Simulation summary

Formula; Method; Remark; log10 of the forward rate constant in s⁻¹ at 200 °C; log10 of the forward rate constant in s⁻¹ at 300 °C; log10 of the forward rate constant in s⁻¹ at 400 °C; log10 of the reverse rate coefficient in s⁻¹ per surface site at 300 °C, for unit coverages of the reacting species; log10 of the reaction probability per gas-surface collision at 300 °C
fluorine loss from adsorbed SiF4 (SiF4* → SiF3* + F*) on the Ni/Si-terminated NiSi(010) slab with bulk axes b < a < c; harmonic transition-state theory on r²SCAN+rVV10//rev-vdW-DF2; the same calculation in rev-vdW-DF2 missed its lab check on barriers; 4.8; 6.0; 6.9; -1.7; -6.7